Calculated properties

Compound; Space group; Method; Remark; Energy relative to the composition-weighted average of AlB2NSb2 and InB2NSb2 in their P3m1 forms [meV atom⁻¹]
AlInB4N2Sb4; Cm; HISS; doubtful: it includes the strain energy of another functional's geometry; -11.98